Simulation summary

formula; case; functional; remark; result
one Y atom inserted into a silicon-rich a-SiN:H network containing 13% hydrogen; ensemble mean over amorphous models, lowest-energy site in each; r²SCAN; "not checked against measurements; the glass is a bond-switching model; a charge between them is left out, as it didn't stay on the guest"; (+3/+1) defect level above the top of the valence band 0.04 eV
In-Zn-O in the amorphous phase (In:Zn at. ratio 1:3); "O atom (bonded to 2 In and 1 Zn; 2.14 Å from the defect) at an O vacancy (charge +2; the missing O was bonded to 1 In and 3 Zn; nearest metals Zn at 2.3 Å, Zn at 2.3 Å, Zn at 2.5 Å, In at 2.5 Å and Zn at 3.1 Å)"; r²SCAN; "not checked against measurements; a learned potential made the glass; includes a lasting rearrangement of the glass; without the cell's charged background, about 0.2 eV higher per unit of positive charge; with the core hole its sign may differ"; "initial-state oxygen 1s core-electron binding energy minus its mean value in the film without defects -0.40 eV; O 1s binding energy shift in the initial-state approximation, relative to the same atom without the defect 0.06 eV"
A-type La₂O₃; substitutional C on the O site (C_O), spin magnetic moments of 1 and 2 μB in charge states +3 and +2, respectively, metastable in charge state +3; DD-r2SCAN; "one charge is never the lowest (negative U); such values missed their lab check"; PL FWHM (0 K, electron capture, initial charge +3) 0.50 eV
clean Ir(111) surface; band of the C-O stretch of CO bonded to three Ir (one mode per cell) at the reacting site after the step CoCp(CO)2 → Co(C5H5)(CO)* + CO*, in-plane cell area of 1.0 nm²; r2SCAN+rVV10; the product may have lower forms; "avg. bond length (stretching bonds) 1.194 Å; bond-projected interatomic force constant in Cartesian coordinates 71.3 eV/Å²"
bare β-Ga2O3(010); ordered monolayer of the alcohol C4H10O (R-OH → RO* + H*, R = butyl, H* on a surface anion), 1.46 molecules per nm², 1 per cell; rev-vdW-DF2; "not checked against measurements; the uncoated surface has a lower, rebuilt form; includes a rearrangement of the surface"; "SAM formation energy per molecule vs the unfunctionalized surface and gas-phase precursor (negative if exothermic) -2.75 eV; ΔE_rxn per unit area (vs uncoated surface + gas, negative if exothermic) -4.0 eV/nm²"
the gas-phase dissociative electron attachment e⁻ + SnMe3(NMe2) → SnMe2(NMe2)⁻ + CH3; -; CCSD(T)//ωB97X-D3(BJ); not checked against measurements; thermochemical onset at 0 K 1.08 eV
film of HfO₂ on SiO₂-covered Si(001); "O atom (bonded to 2 Si at 1.60 to 1.63 Å with an angle of 136°; 4.9 Å from the defect's centre; 1.7 Å into the amorphous SiO2 from the SiO2/HfO2 interface nearest the channel's upper face) at an O vacancy (charge 0; 0.1 Å into the amorphous HfO2 from the SiO2/HfO2 interface nearest the channel's upper face) in a stack"; HSE06 ΔSCF; "atoms' shifts narrowly missed their lab check; one small model of the interface; includes a wider rearrangement of the stack; atoms move off their sites"; O 1s BE shift vs. the mean BE inside defect-free a-SiO₂ on the channel's top surface -0.09 eV
(Na, Ta) co-substituted perovskite BaTiO₃ (1 Na on Ba sites and 1 Ta on Ti sites per 8 formula units); a single stress-free quasirandom cell with Cm symmetry, pseudocubic lattice constants a ≤ b ≤ c; LDA; the same calculation in PBEsol on the r2SCAN+rVV10 structure missed its lab check; "electronic dielectric constant along a 6.10; ε∞ (E ∥ b) 6.10; optical dielectric constant along the c axis 6.03"
one Na adatom on Si(111):H (one H on each surface Si); -; transition-state theory on rev-vdW-DF2 with r2SCAN+rVV10's prefactor; "the same calculation in r2SCAN+rVV10 missed its lab check on barriers; only a scale, as the barrier is under 3 kT"; adatom hop rate per path along the easy diffusion direction at 400 °C 2e+11 s⁻¹
C substituting for Si at the tetragonal MoSi₂(110)/N-terminated WC-type TaN(0001) coincidence interface; 1 solute per 0.71 nm², 4:9 surface unit cell match, twist angle 0.1°, TaN strain 2.8% and 2.5%; r²SCAN; "this method missed its lab check; an idealized interface, with no sites tried inside the TaN; the fracture surfaces are metastable; the host has moments that may be an artifact"; "Rice-Wang ΔW_sep per solute, solute retained on the cleaved MoSi₂ surface (< 0 embrittling) -1.87 eV; ΔW_sep (solute on the MoSi₂ fracture surface) -0.42 J/m²"
amorphous Al₂O₃/amorphous InGaZn₄O₇ heterostructure; "added N atom (bonded to 1 Ga at 1.94 Å, 2 Zn at 2.04 to 2.08 Å and 2 In at 2.13 to 2.42 Å; 6.3 Å into the amorphous InGaZn4O7 from the interface) at N on O's site with added H (charge 0; 6.8 Å into the amorphous InGaZn4O7 from the interface) in a stack"; PBEsol ΔSCF on HSE06 geometries; "atoms' shifts narrowly missed their lab check; one small model of the interface; includes a wider rearrangement of the stack"; N 1s peak position (binding energy, amorphous InGaZn₄O₇ VBM at zero, calibrated to one experimental peak) 395.74 eV
gaseous PdCp2; name: bis(cyclopentadienyl)palladium; ωB97M-V//ωB97X-D3(BJ); "a ground state's spin is unsure; a structure keeps a stray imaginary mode"; cation energy change on optimisation from the neutral molecule's geometry -0.37 eV
bare NiAl(110); C atom (bonded to 3 H and C) of intact adsorbed EtNH2, coverage 1.08 per nm²; RPBE ΔSCF on r2SCAN+rVV10 geometries; "its lab check passed, but had no case like this; the hole is probably overscreened in this small cell; a charge-transfer final state, so the main line may lie higher"; C 1s core-level binding energy (CLBE, Fermi-level reference, aligned to one measured peak) 286.15 eV
Sn segregated to the coincidence interface between Mo(110) and Ru(0001); solute coverage 1 atom per 1.05 nm², 15:16 coincidence cell, 24.7° rotation, Ru strained 3% and 0.9%; RPBE; "not checked against measurements; an idealized interface, with no sites tried inside the Ru"; impurity segregation energy from substitutional solution in bulk molybdenum, energetically most favourable site (negative if bound) -0.46 eV
α-cristobalite SiO2(101) with 4.9 single silanols per nm²; "band of the bend of OH bonded to Hf and Si (mixed with the Si-O stretch of OH bonded to Si; one mode per cell) at the reacting site before the step O-Hf(OMe)3* + H2S → O-Hf(OMe)2(SH)* + MeOH (earlier: Hf(OMe)4 monomer binds at O-H and loses OMe as MeOH), 1.6 nm² cell"; GGA-PBEsol; not checked against measurements; IIR per cell (E ⊥ surface) 140 km/mol
amorphous In2O3; "H atom (of a hydroxyl; nearest O at 0.974 and 2.00 Å; its O has In at 2.15 Å (which has 5 O), In at 2.17 Å (5 O)) at interstitial H (charge -1; as a hydroxyl; nearest metals In at 2.6 Å, In at 2.7 Å, In at 2.9 Å, In at 3.2 Å and In at 3.2 Å)"; HSE06 on r2SCAN geometries; "such values missed their lab check, which had only other elements; a learned potential made the glass; metals trap two of the electrons, and in HSE06 such forms are almost never as stable as charge +1; includes a lasting rearrangement of the glass"; "²H quadrupole coupling C_Q (eQV_zz/h) 0.273 MHz; quadrupolar asymmetry parameter ηQ 0.07"